Calculated properties

Compound & Symmetry & Case & Functional & Remark & Isotropic HFCC of ²⁹Si [MHz] & ²⁹Si anisotropic hyperfine parameter b (with A∥ = a + 2b) [MHz] \\
\hline
diamond cubic elemental silicon & Fd-3m & substitutional Sc atom (Sc$_{Si}$), charge 0, spin 1/2, about Cs symmetry, nucleus: Si with 4 Si at 2.35 to 2.36 Å, 7.19 Å from the atom with the most spin & HSE06 hybrid DFT & sensitive to the k-mesh; the isotropic part lacks core polarization & -3.90 & -1.17 \\